Calculated properties

crystal	symmetry	case	method	remark	result	measured
Mg3Ni2	Cmmm	(001) surface, no spin	DFT (r2SCAN)	-	work function 3.29 eV	-
HfYN2	P4/mmm	-	DFT (r2SCAN)	-	shear modulus 163 GPa; Young's modulus 392 GPa	-
Tl2Ru2O7	Fd-3m	-	DFT (r2SCAN)	-	shear modulus 82 GPa; Young's modulus 212 GPa	-
InHg2AgTe4	I-42m	hydrogen in an interstitial position	a hydrogen-like model (on r2SCAN's band mass)	a hydrogen-like estimate	defect's donor level, below the conduction-band bottom 0.00 eV; defect's deepest level, from the nearer band edge 0.00 eV	-
pyrochlore Sc2Si2O7	Fd-3m	hydrogen in an interstitial position	DFT (r2SCAN)	-	binding energy of one added H atom -3.06 eV; volume that one added H atom takes up 5.3 Å³; change of the cell's net moment with one H atom added 1 μB	-
Al2CaS4	P-3m1	-	r2SCAN+rVV10	-	shear modulus 23 GPa; Young's modulus 57 GPa	-
CdSc2SeS3	R-3m	-	r2SCAN+rVV10	-	formation energy -1.77 eV per atom	-
Pt2SiP2Se	Pca21	-	r2SCAN+rVV10	-	shear modulus 106 GPa; Young's modulus 264 GPa	-
Hg9Sr3TeS11	C2	-	r2SCAN+rVV10	-	bulk modulus 35 GPa	-
Si35C37	P-4m2	element: Cu	the filling of voids (a learned potential's choice of filling)	-	Cu atoms taken up per formula unit 8	-
Al32AsP31	Pm	-	DFT (r2SCAN)	-	formation energy -0.70 eV per atom	-
Li8Ca5MgSi4N12	P2/m	-	DFT (r2SCAN)	-	formation energy -1.14 eV per atom	-
Bi2O2S	Pnnm	-	DFT (r2SCAN)	-	electronic permittivity by r2SCAN 9.21	-
NbLi7O6	R3	-	hybrid DFT (HSE06)	-	net magnetic moment 0.00 μB per atom	-
TaTi4Ge3	I4/mcm	-	DFT (r2SCAN)	-	mean energy of a set of vacancies 2.08 eV	-
Ga3Ba8(010) surface	P-1	-	DFT-PBEsol	perhaps lowered by a distortion	surface energy 0.41 J/m²	-
Lu2Pr2BaO7	Cmc21	-	r2SCAN+rVV10	-	density 7.81 g/cm³; energy above competing phases 4 meV/atom	-
AlGa3N4	Cmc21	-	hybrid DFT (HSE06)	-	calculated band gap 3.77 eV	Al0.25Ga0.75N (alloy, amorphous): optical gap 4.1 eV (film, from transmission cutoff near 300 nm, UV-visible transmission)
Al3Ir2Co	P4/mmm	-	DFT (r2SCAN)	the magnetic order is undecided	largest atomic moment 0.74 μB; magnetisation 0.00 T; size of the spin polarisation at Fermi level 0.00 %; lead of parallel spins over the best other order -2 meV per magnetic atom	-
Ti2HfO6	I41/amd	-	DFT (r2SCAN)	-	net magnetic moment 0.00 μB per atom	-
ZnHgMg30Se31	Cm	-	hybrid DFT (HSE06)	-	calculated band gap 2.37 eV	-
Ni4ZrSi2(111) surface	P42/mnm	NM calculation	DFT (r2SCAN)	-	work function 4.19 eV	-
GaFe8(0001) surface	P-3m1	-	RPBE	-	adsorption energy of N by RPBE -0.75 eV	-
Pt4VTi3Si4	P-43m	-	DFT (r2SCAN)	-	shear modulus 74 GPa; Young's modulus 194 GPa	-
TaSbO5	C2	-	hybrid DFT (HSE06)	-	calculated band gap 4.35 eV	-
Al8Re5	I4/m	-	DFT (r2SCAN)	-	density 9.88 g/cm³; energy above competing phases 240 meV/atom; cohesive energy 5.24 eV/atom; states at Fermi level 0.25 per eV per atom	-
Bi2B3Br3(100) surface	I4/mcm	-	r2SCAN+rVV10	-	surface energy 0.14 J/m²	-
Zn19SnC20N40(1-10) surface	P1	-	DFT (r2SCAN)	-	surface energy 0.38 J/m²	-
AlBe3CuO5	P63mc	-	TASK	-	calculated excess of the least direct gap over the band gap in TASK 0.00 eV	-
Sr14K2Ge3Te9	R3	neutral tellurium-site vacancy	r2SCAN+rVV10	-	change of the net moment by a vacancy 0.00 μB	-
Cu5Na5O6F2(001) surface	P21/m	slab: large	DFT (r2SCAN)	-	adsorption energy of O by r2SCAN 2.71 eV; adsorption energy of OOH by r2SCAN 4.19 eV; adsorption energy of O less that of OOH by r2SCAN -1.48 eV	-
Sr7Pt4Ag2Sb6Cl2	R-3m	-	r2SCAN+rVV10	-	net magnetic moment 0.00 μB per atom	-